[LDA] NiAgCu2 (R-3m), (11-20) surface, 7.9 Å film (remark: doubtful: it includes the strain energy of another functional's geometry): surface energy γ = 2.08 J/m²